DFT results

## trigonal Zr3S2Se4 (P3m1), Br substitutional on Se (site 4 of 4), substituted fraction x = 1/16
r2SCAN+D3(BJ) results
lattice constant a: 3.742 Å
lattice constant c: 18.25 Å
mean distance from the doped site to its 3 nearest neighbours: 2.813 Å
change in volume per atom: -0.115 %

## tetragonal MgZr2Mo (P4/mmm)
r2SCAN results
lattice constant a: 3.438 Å
lattice constant c: 6.983 Å

## monoclinic ScCu2InO4 (C2/m), Ni substitutional on Cu (site 2 of 3), substituted fraction x = 1/8
r2SCAN results
lattice constant a: 11.60 Å
lattice constant b: 3.260 Å
lattice constant c: 11.33 Å
mean distance from the doped site to its 2 nearest neighbours: 1.811 Å
change in volume per atom: 0.035 %

## monoclinic Cd5HgS3Se3 (Cm), Ga substitutional on Cd (site 1 of 5), substituted fraction x = 1/15
r2SCAN results
lattice constant a: 15.73 Å
lattice constant b: 4.252 Å
lattice constant c: 10.12 Å
mean distance from the doped site to its 4 nearest neighbours: 2.417 Å
change in volume per atom: -0.173 %

## trigonal Cd4Zn2S5Te (P3m1), Ga substitutional on Zn (next to 4 S), substituted fraction x = 1/6
r2SCAN results
lattice constant a: 4.154 Å
lattice constant c: 20.18 Å
mean distance from the doped site to its 4 nearest neighbours: 2.474 Å
change in volume per atom: 1.019 %

## Hf3GaN2 (P63/mmc), Si substituting for Ga, 12.5% Si
r2SCAN results
lattice constant a: 3.178 Å
lattice constant c: 19.24 Å
mean distance from the doped site to its 12 nearest neighbours: 2.997 Å
change in volume per atom: -0.428 %

## In3GaSe3S, Sn substituting for Ga in a sheet, 1 in 4
r2SCAN results
lattice constant a: 3.982 Å
lattice constant b: 6.841 Å
height between the outermost atoms: 5.420 Å
mean distance from the doped site to its 4 nearest neighbours: 2.760 Å
change in area per atom: 1.953 %

## tetragonal La2CoPdC (P4/mmm), Ag substitutional on Pd, substituted fraction x = 1/6
r2SCAN results
lattice constant a: 5.329 Å
lattice constant c: 3.605 Å
mean distance from the doped site to its 22 nearest neighbours: 3.718 Å
change in volume per atom: 0.620 %

## rhombohedral Li2CaMgCl6 (R3), Sb substitutional on Mg, substituted fraction x = 1/4
r2SCAN results
lattice constant a: 6.574 Å
lattice constant c: 17.74 Å
mean distance from the doped site to its 6 nearest neighbours: 2.933 Å
change in volume per atom: 2.285 %

## α-NiMoO4 (C2/m), In substitutional on Ni (site 2 of 2), substituted fraction x = 1/4
r2SCAN results
lattice constant a: 9.724 Å
lattice constant b: 8.781 Å
lattice constant c: 7.795 Å
mean distance from the doped site to its 6 nearest neighbours: 2.115 Å
change in volume per atom: 4.290 %

## tetragonal Ti3VCo4 (P4/mmm)
PBEsol results
lattice constant a: 2.927 Å
lattice constant c: 11.64 Å

## cubic CuMn5S8 (F-43m)
PBEsol results
lattice constant a: 9.540 Å